Calculated properties

Q: What does binary-encounter-Bethe (BEB) theory on G0W0 levels//ωB97X-D3(BJ) give for gaseous HOBr (name: hypobromous acid) (remark: this method missed its lab check)?
A: The peak value of the total electron ionisation cross-section Q$_{ion}$ is 6.04 Å².

Task: estimate the binary-encounter-Bethe (BEB) theory on G0W0 levels//ωB97X-D3(BJ) result for gaseous MnMe(CO)4 (name: tetracarbonyl(methyl)manganese) (remark: not checked against measurements).
Answer: peak value of the total electron ionisation cross-section Q$_{ion}$ 19.3 Å² and energy of the electron-impact ionisation cross-section maximum 92 eV

Q: What does binary-encounter-Bethe (BEB) theory on Hartree-Fock orbitals with an ωB97M-V threshold give for gaseous GeMe3(NH2) (name: aminotrimethylgermane) (remark: this method missed its lab check)?
A: The peak value of the total electron ionisation cross-section Q$_{ion}$ is 14.8 Å².

Task: estimate the binary-encounter-Bethe (BEB) theory on Hartree-Fock orbitals with an ωB97M-V threshold result for gaseous BCl2(O2CH) (name: dichloro(formato)borane) (remark: this method missed its lab check).
Answer: peak value of the total electron ionisation cross-section Q$_{ion}$ 11.4 Å²

Task: estimate the binary-encounter-Bethe (BEB) theory on G0W0 levels//ωB97X-D3(BJ) result for gaseous SiCpF3 (name: (cyclopentadienyl)trifluorosilane) (remark: this method missed its lab check).
Answer: peak value of the total electron ionisation cross-section Q$_{ion}$ 16.8 Å²

Task: estimate the binary-encounter-Bethe (BEB) theory on G0W0 levels//ωB97X-D3(BJ) result for gaseous GeF(OH) (name: fluoro(hydroxo)germanium) (remark: this method missed its lab check).
Answer: peak value of the total electron ionisation cross-section Q$_{ion}$ 6.25 Å²

Task: estimate the binary-encounter-Bethe (BEB) theory on Hartree-Fock orbitals with an ωB97M-V threshold result for gaseous Zn(NCO)2 (name: bis(isocyanato)zinc) (remark: this method missed its lab check).
Answer: peak value of the total electron ionisation cross-section Q$_{ion}$ 10.5 Å²

Task: estimate the binary-encounter-Bethe (BEB) theory on G0W0 levels//ωB97X-D3(BJ) result for gaseous Sn(MeCp)2 (name: bis(methylcyclopentadienyl)tin) (remark: this method missed its lab check).
Answer: peak value of the total electron ionisation cross-section Q$_{ion}$ 35.8 Å²

Task: estimate the binary-encounter-Bethe (BEB) theory on G0W0 levels//ωB97X-D3(BJ) result for gaseous SiOCl(OH) (name: chloro(hydroxo)oxosilicon) (remark: this method missed its lab check).
Answer: peak value of the total electron ionisation cross-section Q$_{ion}$ 9.22 Å²

Task: estimate the binary-encounter-Bethe (BEB) theory on Hartree-Fock orbitals with an ωB97M-V threshold result for gaseous Si(NEt2)(OMe)3 (name: (diethylamino)trimethoxysilane) (remark: this method missed its lab check).
Answer: peak value of the total electron ionisation cross-section Q$_{ion}$ 27.5 Å²

Q: What does binary-encounter-Bethe (BEB) theory on G0W0 levels//ωB97X-D3(BJ) give for gaseous TiCl3 (name: titanium trichloride) (remark: not checked against measurements)?
A: The peak value of the total electron ionisation cross-section Q$_{ion}$ is 13.5 Å² and the energy of the electron-impact ionisation cross-section maximum is 70 eV.

Q: What does binary-encounter-Bethe (BEB) theory on G0W0 levels//ωB97X-D3(BJ) give for gaseous CoCp (name: (cyclopentadienyl)cobalt) (remark: not checked against measurements)?
A: The peak value of the total electron ionisation cross-section Q$_{ion}$ is 17.3 Å² and the energy of the electron-impact ionisation cross-section maximum is 80 eV.

Task: estimate the binary-encounter-Bethe (BEB) theory on G0W0 levels//ωB97X-D3(BJ) result for gaseous SrCl2 (name: strontium dichloride) (remark: this method missed its lab check).
Answer: peak value of the total electron ionisation cross-section Q$_{ion}$ 11.6 Å²

Task: estimate the binary-encounter-Bethe (BEB) theory on Hartree-Fock orbitals with an ωB97M-V threshold result for gaseous P(OMe) (name: methoxophosphorus) (remark: this method missed its lab check).
Answer: peak value of the total electron ionisation cross-section Q$_{ion}$ 7.60 Å²

Task: estimate the binary-encounter-Bethe (BEB) theory on G0W0 levels//ωB97X-D3(BJ) result for gaseous SiCpF (name: (cyclopentadienyl)fluorosilicon) (remark: this method missed its lab check).
Answer: peak value of the total electron ionisation cross-section Q$_{ion}$ 16.0 Å²

Q: What does binary-encounter-Bethe (BEB) theory on Hartree-Fock orbitals with an ωB97M-V threshold give for gaseous Al(NMe2)3 (name: tris(dimethylamido)aluminium) (remark: this method missed its lab check)?
A: The peak value of the total electron ionisation cross-section Q$_{ion}$ is 26.4 Å².

Q: What does binary-encounter-Bethe (BEB) theory on G0W0 levels//ωB97X-D3(BJ) give for gaseous [CuH]2 (name: copper monohydride dimer) (remark: not checked against measurements)?
A: The peak value of the total electron ionisation cross-section Q$_{ion}$ is 9.17 Å² and the energy of the electron-impact ionisation cross-section maximum is 118 eV.

Task: estimate the binary-encounter-Bethe (BEB) theory on Hartree-Fock orbitals with an ωB97M-V threshold result for gaseous InMe3(NH3) (name: amminetrimethylindium) (remark: this method missed its lab check).
Answer: peak value of the total electron ionisation cross-section Q$_{ion}$ 17.0 Å²

Q: What does binary-encounter-Bethe (BEB) theory on Hartree-Fock orbitals with an ωB97M-V threshold give for gaseous GaBr3(SMe2) (name: tribromo(dimethyl sulfide)gallium) (remark: this method missed its lab check)?
A: The peak value of the total electron ionisation cross-section Q$_{ion}$ is 22.9 Å².

Task: estimate the binary-encounter-Bethe (BEB) theory on G0W0 levels//ωB97X-D3(BJ) result for gaseous GeF4(NCMe) (name: (acetonitrile)tetrafluorogermanium) (remark: this method missed its lab check).
Answer: peak value of the total electron ionisation cross-section Q$_{ion}$ 13.1 Å²

Q: What does binary-encounter-Bethe (BEB) theory on Hartree-Fock orbitals with an ωB97M-V threshold give for gaseous Si(vinyl)F2 (name: difluoro(vinyl)silicon) (remark: this method missed its lab check)?
A: The peak value of the total electron ionisation cross-section Q$_{ion}$ is 8.79 Å².

Q: What does binary-encounter-Bethe (BEB) theory on G0W0 levels//ωB97X-D3(BJ) give for gaseous Ga(dmae) (name: (2-dimethylaminoethoxo)gallium) (remark: this method missed its lab check)?
A: The peak value of the total electron ionisation cross-section Q$_{ion}$ is 18.9 Å².

Task: estimate the binary-encounter-Bethe (BEB) theory on Hartree-Fock orbitals with an ωB97M-V threshold result for gaseous SiHBr2I (name: dibromoiodosilane) (remark: this method missed its lab check).
Answer: peak value of the total electron ionisation cross-section Q$_{ion}$ 15.8 Å²

Q: What does binary-encounter-Bethe (BEB) theory on G0W0 levels//ωB97X-D3(BJ) give for gaseous AsCl2(NiPr2) (name: dichloro(diisopropylamino)arsine) (remark: this method missed its lab check)?
A: The peak value of the total electron ionisation cross-section Q$_{ion}$ is 30.5 Å².